DFT results

| formula | space group | case | theory | remark | result |
|---|---|---|---|---|---|
| Al-doped wurtzite CdSe (P6₃mc) with Al on 2.78% of the Cd sites (4.9×10²⁰ cm⁻³) | - | r2SCAN+rVV10 cell dimensions of the dopant-free crystal, periodic dopants in the neutral charge state, local point group 3m | r2SCAN | not checked against measurements | mean nearest-neighbour distance of aluminum 2.428 Å; smallest interatomic separation between Al and its nearest neighbors (NN) 2.426 Å; longest Al nearest-neighbor bond length 2.428 Å; distance of Al from the ideal lattice position 0.00 Å; mean nearest-neighbour distance at the substitution site in the pristine host 2.642 Å |
| wurtzite AlN | P63mc | Be on Al's site next to a vacancy of N, charge +1, spin 1/2, about Cs symmetry, nucleus: Al with 3 N at 1.84 to 1.85 Å, with the most spin, mean of 2 alike | PBEsol on HSE06 geometries | the isotropic part lacks core polarization | ²⁷Al Fermi contact coupling A_iso 102 MHz; ²⁷Al anisotropic hyperfine constant b (A∥ = a + 2b) 15.2 MHz |
| the reaction CH3CH2OH* → CH3CH2O* + H* on Ir(111) precovered with 1.9 hfac per nm² | - | 1.61 nm² cell, hfac: hexafluoroacetylacetonate | optB88-vdW//rev-vdW-DF2 | the same calculation in rev-vdW-DF2 missed its lab check on clean surfaces' barriers; any barrier to entering the layer is left out | apparent activation barrier, referenced to the gas-phase reactant -0.16 eV |
| a single Zn adatom on Ag(111) | - | unreacted with the surface | PBEsol | the same calculation in r2SCAN+rVV10 missed its lab check | single-atom adsorption strength relative to the gas-phase atom (higher = more strongly bound) 1.11 eV |